Computed values

Crystal  Symmetry  System  Functional  Remark  Principal component of A(¹⁷O) with the smallest absolute value [MHz]  ¹⁷O A-tensor eigenvalue of intermediate magnitude [MHz]  Oxygen-17 hyperfine interaction tensor eigenvalue farthest from zero [MHz]  Core spin-polarisation contribution to A_iso(¹⁷O) [MHz]
monoclinic hafnia  P2_1/c  Fe at the Hf position, charge +2, spin 3, about C1 symmetry, nucleus: O with 3 Hf at 2.14 to 2.21 Å, 2.91 Å from the atom with the most spin  HSE06  a lower, rearranged state exists  11.7  12.0  -48.3  16.9